Q: What does r²SCAN give for Ti2TaPt5 (space group Ibam)?
A: The plasma energy is 2.40 eV, the square root of the mean-square Fermi velocity is 2.96 ×10⁵ m/s, the ρλ is 27.7 ×10⁻¹⁶ Ω m², the ωp,min is 2.05 eV, the plasma frequency along the direction where it is highest is 2.74 eV and the ρλ product along the best axis is 21.0 ×10⁻¹⁶ Ω m².

Q: What does r²SCAN+rVV10 give for Ba4Sb2F (space group I4/mmm)?
A: The V/N is 36.4 A^3/atom.

Q: What does r²SCAN+U+rVV10 give for Mn5VCl12 (space group C2/m)?
A: The E_VBM − E_VBM(opposite spin) is 1.14 eV and the opposite-spin conduction band edge above the CBM is 0.39 eV.

Task: estimate the r²SCAN result for Ba3P6O6N8 (space group P-3).
Answer: 5p orbital population per Ba atom (occupied states) 6.0, band center ε_5p − E_VBM of occupied Ba states -11.38 eV, 3p orbital population per P atom (occupied states) 1.4, band center ε_3p − E_VBM of occupied P states -6.69 eV, 2p orbital population per O atom (occupied states) 5.1 and band center ε_2p − E_VBM of occupied O states -3.61 eV